Task: estimate the MACE-MPA-0 (machine-learned potential) result for Li3GaO3 (R32).
Answer: lowest zone-centre optic mode frequency (negative when imaginary) -289.7 1/cm